GaAs(001)/AlAs heterostructure with AlAs pseudomorphic to GaAs, interface ID: 2
functional: hybrid DFT (HSE06)
remark: not checked against measurements
conduction band offset (CBM of AlAs less that of GaAs): 0.21 eV

stack of pseudomorphic Ge on Si(001), interface ID: 1
functional: DFT (r2SCAN)
remark: not checked against measurements
conduction band offset (CBM of Si less that of Ge): -0.32 eV

a stack of pseudomorphic Al0.5Ga0.5N on GaN(0001), interface 2, the N face, (000-1), of GaN against Al0.5Ga0.5N
functional: TASK
remark: the alloy is an ordered stand-in; not checked against measurements
conduction band offset (CBM of Al0.5Ga0.5N less that of GaN): 0.71 eV